First-principles data

Within PET-OMAD-S (machine-learned potential), NbSeTe [P-6m2] (P-6m2 order with 30% unlike pairs) (remark: doubtful: it includes the strain energy of another functional's geometry) is found to have an energy relative to the P-6m2 order with 35% unlike pairs of 2.916 meV/atom.